First-principles data

La2AlTaO7 (Cmmm, #65) by SevenNet-0+D3(BJ) (machine-learned potential) -> softest optical mode frequency at q = 0 (negative if unstable) -306.3 cm⁻¹
Cd3BeS2Se2 (P3m1) by MACE-MPA-0 (machine-learned potential) -> softest optical mode frequency at q = 0 (negative if unstable) 32.08 cm⁻¹